First-principles data

reaction MoO2(acac)2(g) + 11 H2O2(g) → Mo(s) + 10 CO(g) + 18 H2O(g), acac: acetylacetonate by r2SCAN+rVV10//rev-vdW-DF2 (remark: this method missed its lab check, putting depositions too far uphill) → electronic energy of reaction -21.00 eV, ΔG at 200 °C with each gas at 1 bar -33.46 eV, ΔG at 300 °C with each gas at 1 bar -35.85 eV, ΔG at 400 °C with each gas at 1 bar -38.20 eV
methylated amorphous SiO2 (a model of SiOCH), with 2.8 Si-CH3 and 1.4 OH per nm², reaction O-H* + CoCp2 → O-Co(C5H5)* + CpH (CoCp2 = bis(cyclopentadienyl)cobalt) at a full inhibitor layer of acetic acid (bound by AcOH + OH* → C2H3O2* + H2O; 0.7 per nm²), 1.45 nm² cell, gas at 10 Pa by transition-state theory on r2SCAN+rVV10 (remark: not checked against measurements; one patch of a glass that a learned potential made; the slab may have a lower form; with estimated vibrations) → Arrhenius activation energy for product desorption into the gas phase at 250 °C 1.11 eV, log10 A (s⁻¹) for desorption of the gaseous product at 250 °C 19.2, lg(k_des/s⁻¹) for gaseous product desorption, T = 250 °C 8.5